a V_O + NH complex near the a-Al2O3/a-InGaZnO4 interface (6.4 Å into the amorphous InGaZnO4 from interface 1) was studied in HISS (remark: one site in one model; a metastable level in HSE06; the passivant doesn't stay bonded at the defect; the defect moves or rebonds away from this site; includes a wider rearrangement of the stack; an unsure charge correction; its depth differs with its charge; the same calculation in HSE06 missed its lab check), where its Fermi level above the amorphous InGaZnO4 VBM at which charge states +6 and +5 have equal formation energy equals 1.57 eV.
Within HISS, interstitial Ga near the interface of a-SiO2 on a-InGaZnO4 (interface model 2) (2.3 Å into the amorphous SiO2 from interface 2, bonded to 4 O at charge +3, bonded to 1 O at charge +1) (remark: one site in one model; not converged with the cell's size; its depth differs with its charge; the same calculation in HSE06 missed its lab check) is found to have a Fermi level above the amorphous InGaZnO4 VBM at which charge states +3 and +1 have equal formation energy of 2.82 eV.
Within r2SCAN, Hf-site In near the a-HfO2/a-InGaZnO4 interface (2.1 Å into the amorphous HfO2 from interface 1, at a site bonded to 7 O) (remark: one site in one model; a metastable level in HSE06; involves a charge at which the stack's own anions bond to each other; the same calculation in HSE06 missed its lab check) is found to have a Fermi level above the amorphous InGaZnO4 VBM at which charge states +1 and 0 have equal formation energy of 0.86 eV.